First-principles data

Task: estimate the PBEsol result for Bi-V.
Answer: highest zone-center phonon frequency of the computed cell 53.18 1/cm

Task: estimate the PBEsol result for ScGaN2 (Pmmn).
Answer: highest zone-center phonon frequency of the computed cell 631.3 1/cm

Task: estimate the MACE-MPA-0+D3(BJ) (machine-learned potential) result for monoclinic ordered Na<sub>0.5</sub>Li<sub>0.5</sub>Ta<sub>0.5</sub>Nb<sub>0.5</sub>O<sub>3</sub> (C2).
Answer: highest zone-center phonon frequency of the computed cell 746.8 1/cm

Task: estimate the PET-MAD-S 1.6 (machine-learned potential) result for LiSn2As2 (C2/m).
Answer: highest zone-center phonon frequency of the computed cell 230.8 1/cm

Q: What does PBEsol give for tetragonal HfSi<sub>2</sub>N<sub>4</sub> (I-42d)?
A: The highest zone-center phonon frequency of the computed cell is 907.5 1/cm.

Q: What does PBE+D3(BJ) give for rhombohedral NbSTe (R3m)?
A: The highest zone-center phonon frequency of the computed cell is 348.6 1/cm.

Q: What does SevenNet-0 (machine-learned potential) give for Ge2BiSbTeSe4 (Cm)?
A: The highest zone-center phonon frequency of the computed cell is 177.2 1/cm.

Q: What does PET-OMAD-S (machine-learned potential) give for monoclinic GaBAl<sub>6</sub>N<sub>8</sub> (Pm)?
A: The highest zone-center phonon frequency of the computed cell is 942.9 1/cm.

Task: estimate the PET-MAD-S 1.6 (machine-learned potential) result for a 2D form of SbTaS<sub>4</sub>.
Answer: highest zone-center phonon frequency of the computed cell 348.0 1/cm

Q: What does rigid-ion Morse (force field) give for tetragonal SnTiZr<sub>2</sub>O<sub>8</sub> (I-4m2)?
A: The highest zone-center phonon frequency of the computed cell is 988.1 1/cm.

Q: What does MACE-MPA-0 (machine-learned potential) give for HfSiZrTiO8 (Pmm2)?
A: The highest zone-center phonon frequency of the computed cell is 1001 1/cm.

Task: estimate the r²SCAN result for orthorhombic BaI<sub>2</sub> (Pnma).
Answer: highest zone-center phonon frequency of the computed cell 103.8 1/cm